First-principles data

HSE06 gives a Ga–Li defect pair (Ga_Mg–Li_Mg) in B1 magnesium monoxide (charge -1, spin 1/2, about C2v symmetry, nucleus: Mg with 6 O at 2.05 to 2.11 Å, 4.23 Å from the atom with the most spin, mean of 2 alike) (remark: this charge is never the stable one) a ²⁵Mg nuclear quadrupole coupling constant of -2.15 MHz, an asymmetry parameter of the electric-field-gradient (EFG) tensor of 0.08, a net spin within the atom's Voronoi cell of 0.009 electrons, a PAW-sphere s spin population of the atom of 0.003 electrons, an integrated p spin density inside the atomic PAW sphere of 0.002 electrons and an atomic d spin population ρd (PAW sphere) of 0.001 electrons. RPBE gives N diffusion along the (21-31) twin boundary in hcp Ru (remark: the same calculation in r2SCAN missed its lab check) an energy barrier for interstitial nitrogen migration parallel to [-12-1-3] of 0.55 eV and a migration barrier of the interstitial N (in the plane, perpendicular to [-12-1-3]) of 1.20 eV. optB88-vdW//rev-vdW-DF2 predicts that the reaction Cu(hfac)(vtms)* → Cu(hfac)* + vtms* on Al/Cu-terminated θ-CuAl2(101) (hfac: hexafluoroacetylacetonate, vtms: vinyltrimethylsilane, SiC5H12) (remark: this method puts whole depositions too far uphill) has a reaction energy E_rxn, non-interacting separate adsorbates of -0.76 eV. r2SCAN predicts that a B–Li defect pair (B_Ga–Liᵢ) in wurtzite gallium mononitride in P6₃mc, #186 (charge +1, Cs symmetry, local vibrational mode: the 6th highest of 9, in a phonon gap) has a fraction of the mode's kinetic energy on one N atom 1.79 Å from the defect B atom of 0.27, a fraction of the mode's kinetic energy localized on the defect's B atom of 0.18, a fraction of the mode's kinetic energy on one N atom 1.58 Å from the defect B atom of 0.13, a fraction of the mode's kinetic energy on one N atom 1.67 Å from the defect B atom of 0.12 and a fraction of the mode's kinetic energy on one N atom 1.69 Å from the defect B atom of 0.12. spin-polarized r2SCAN+rVV10 on geometries relaxed without spin gives (001)-oriented polar orthorhombic ZrO₂ (space group Pca2_1) between short-circuited titanium-terminated TiN(111) electrodes (8 cation planes thick, rock-salt TiN strained to fit the film, abrupt single-domain model, polarization counted from cubic fluorite, with 1 O removed for each outermost cation at its top interface, at the top electrode) (remark: the same calculation in r2SCAN+rVV10 missed its lab check; a band edge is near the Fermi level in r2SCAN+rVV10, so carriers may spill into the film; electrons in the film probably pin an interface's barrier; includes any change in the interface's bonding) a change in the interfacial barrier EC − EF on ferroelectric switching (P away from minus toward the electrode) of 0.94 eV. HSE06 predicts that the H interstitial near the interfaces of a Hf₀.₅Zr₀.₅O₂/SiO₂/Si(001) gate stack (6.5 Å into the Si from interface 1, the upper (001) face of Si against SiO2, bonded to 2 Si at charge +1, bonded to 1 Si at charge -1, Fermi level at the VBM of Si, against H2 molecules) (remark: one site in one model; its depth differs with its charge; not checked against measurements) has an E_f (q = -1) of 2.41 eV. DD-r2SCAN gives a S–F defect pair (S_O–Fᵢ) in quartz (silicon(IV) oxide) in P3₂21, #154 (most stable geometry for each charge state) (remark: not checked against measurements) a relaxation volume of the defect with charge 0 of 43.6 Å^3. rev-vdW-DF2//r2SCAN+rVV10 gives SiMe3(NMe2) adsorbed on bare 4H-SiC(11-20) (coverage 0.93 per nm², reacted: split into SiC4H12N (on C and Si) and CH3 (on Si), 1 Si-C bond opened) (remark: the same calculation in r2SCAN+rVV10 missed its lab check; other products may be lower) an energy of reactive adsorption from the gas phase, negative for exothermic adsorption of -3.97 eV.